LAK on r2SCAN geometries predicts that a Ga atom (neighbours O at 1.80, 1.81, 1.85, 2.14 and 2.23 Å; nearest metal Ga at 3.05 Å; 2.61 Å from the defect) at interstitial H (charge +1; as a hydroxyl; nearest metals Ga at 2.3 Å, Ga at 2.6 Å, In at 2.8 Å, In at 3.1 Å and In at 3.1 Å) in InGaZnO₄ quenched into the amorphous state at 3 K ps⁻¹ (remark: such values missed their lab check; a learned potential made the glass) has a ⁷¹Ga NMR quadrupolar coupling parameter C_Q of 33.8 MHz and an electric-field-gradient (EFG) asymmetry η of 0.47.